Calculated properties

Task: estimate the r2SCAN result for SrRhCu2Ga4 (space group R-3m).
Answer: bulk modulus K 82 GPa